Computed values

Compound	Symmetry	Theory	Calculated band-gap energy [eV]
Mg2AlNbO6	I4/m	DD-r2SCANH+SOC	6.13
Ti$_{2}$TaGe$_{6}$	C222	HSE06 hybrid DFT	0.00